Simulation summary

At the transition-state theory on rev-vdW-DF2//r²SCAN+rVV10 (no better than guessing on published processes) level, the initial uptake of (cyclopentadienyl)tris(dimethylamido)hafnium with no inhibitor on clean copper (111) versus OH-terminated amorphous Ta2O5 (4.7 OH/nm²) (precursor pressure at the surface 10 Pa) (remark: this method missed its lab check on sticking probabilities; first steps on ideal surfaces, not a film's selectivity; one patch of a glass that a learned potential made; the slab has a lower form; this approach missed its lab check on selectivity; uptake on Cu(111) may be too high; uptake on Ta2O5 may be too high) shows a log10[uptake rate on Cu(111) / uptake rate on Ta2O5] at 150 °C of -1.6, a log10[uptake rate on Cu(111) / uptake rate on Ta2O5] at 250 °C of -2.5 and a log10[uptake rate on Cu(111) / uptake rate on Ta2O5] at 350 °C of -3.1.